{"formula": "Pd2 Sn1 Sr2", "sg": "C2/c", "xc": "r2SCAN+rVV10", "E_hull (compound itself excluded from the hull) [meV per atom]": 24, "Fermi-level density of states [per eV per atom]": 0.65}
{"formula": "Rb1 Se3 Tl1", "sg": "Cmc2_1", "xc": "r2SCAN+rVV10", "remark": "with spin-orbit coupling", "E_hull (compound itself excluded from the hull) [meV per atom]": 61}